Zn2CuLa2 (No. 12)
functional: r2SCAN
colour CIELAB (L*): 84
colour CIELAB (a*): -2
colour CIELAB (b*): 3
colour CIELAB (C*): 4

Au3Ir2Ti3 (No. 189)
functional: r2SCAN
colour CIELAB (L*): 78
colour CIELAB (a*): -1
colour CIELAB (b*): 3
colour CIELAB (C*): 3

La2Ge2Si (C2/m)
functional: r2SCAN
colour CIELAB (L*): 76
colour CIELAB (a*): 0.00
colour CIELAB (b*): 3
colour CIELAB (C*): 3

GaZrSc2N (No. 123)
functional: r2SCAN
colour CIELAB (L*): 79
colour CIELAB (a*): 0.00
colour CIELAB (b*): 2
colour CIELAB (C*): 2

Mg2La6N (No. 225)
functional: r2SCAN
colour CIELAB (L*): 83
colour CIELAB (a*): -4
colour CIELAB (b*): 12
colour CIELAB (C*): 13

La4Te3S (Cmmm)
functional: r2SCAN+rVV10
colour CIELAB (L*): 49
colour CIELAB (a*): 8
colour CIELAB (b*): -3
colour CIELAB (C*): 8

Ni3RhSi4 (Pm)
functional: r2SCAN
colour CIELAB (L*): 75
colour CIELAB (a*): -1
colour CIELAB (b*): 1
colour CIELAB (C*): 2

SnRhMg (No. 216)
functional: r2SCAN
colour CIELAB (L*): 81
colour CIELAB (a*): 1
colour CIELAB (b*): 6
colour CIELAB (C*): 6

Cu2PtMn (No. 123)
functional: r2SCAN
colour CIELAB (L*): 85
colour CIELAB (a*): -2
colour CIELAB (b*): 7
colour CIELAB (C*): 7

AgCa (No. 221)
functional: r2SCAN
colour CIELAB (L*): 86
colour CIELAB (a*): -3
colour CIELAB (b*): 14
colour CIELAB (C*): 14

CuFeS4 (P2/m)
functional: r2SCAN
colour CIELAB (L*): 65
colour CIELAB (a*): 2
colour CIELAB (b*): -1
colour CIELAB (C*): 2

Y2Rh2Zn (C2/c)
functional: r2SCAN
colour CIELAB (L*): 77
colour CIELAB (a*): 1
colour CIELAB (b*): 0.00
colour CIELAB (C*): 1

Nb8Al (Fmmm)
functional: r2SCAN
colour CIELAB (L*): 82
colour CIELAB (a*): 2
colour CIELAB (b*): 8
colour CIELAB (C*): 8

Ag2SrSb2 (No. 139)
functional: r2SCAN+rVV10
colour CIELAB (L*): 71
colour CIELAB (a*): -1
colour CIELAB (b*): -5
colour CIELAB (C*): 5

alpha-PbO2 (Pbcn)
functional: r2SCAN
colour CIELAB (L*): 53
colour CIELAB (a*): 0.00
colour CIELAB (b*): 0.00
colour CIELAB (C*): 0.00

NdNi2P2 (I4/mmm)
functional: r2SCAN
colour CIELAB (L*): 74
colour CIELAB (a*): -1
colour CIELAB (b*): 6
colour CIELAB (C*): 7